Formula & Symmetry & Theory & Remark & Reflectance (589 nm) [%] & n(589 nm) & k (589 nm) & n(193 nm) & k (193 nm) \\
\hline
Y$_2$LuAlN & P4/mmm & PBEsol & - & 57.99 & 3.939 & 3.621 & 1.259 & 1.585 \\
Sc3Fe2RuSi3 & Amm2 & r²SCAN & doubtful: it relaxed to a cell whose proportions differ from the given one's by over 8% & 46.13 & 3.173 & 2.479 & 1.788 & 1.992 \\
Pd$_2$Ni$_3$GeSi$_3$ & Amm2 & vdW-DF2 & - & 59.11 & 2.942 & 3.638 & 1.272 & 2.164 \\
α-molybdenum digermanide & - & PBEsol & - & 49.28 & 5.288 & 1.470 & 1.669 & 3.252 \\
Co$_3$NiMn$_4$ & Im$\bar{3}$m & r²SCAN & - & 46.43 & 3.729 & 2.341 & 0.882 & 1.998 \\